DFT results

Formula, Space group, Functional, Enthalpy of formation [eV atom⁻¹]
ordered Mg₀.₂Zn₀.₈S, P3m1, r2SCAN meta-GGA, -1.1
Tl₃Ho₂, P4/m, r2SCAN meta-GGA, -0.4
InVO4, Cmcm, r²SCAN+rVV10, -2.3
ordered Cd₀.₂₅Zn₀.₇₅O, Pmn2₁, r2SCAN meta-GGA, -1.5
HfMnF₆, Fm3̄m, r²SCAN+U, -3.7
Co₃Mn₂Si, P3̄m1, r2SCAN meta-GGA, -0.4
Al₂Co₄FeCr, R3̄m, r2SCAN meta-GGA, -0.3
CaV3O7, Pnma, r²SCAN+U, -2.7
Cu₃PdLi₃, I4mm, r2SCAN meta-GGA, -0.1
CdAg₂SiTe₄, I4̄, r²SCAN+rVV10, -0.2
ZrAg₂Cs₂Te₄, C222, r²SCAN+rVV10, -0.9
C₆O₁₀N₁₀F₂, P2₁/c, r²SCAN+rVV10, 0.0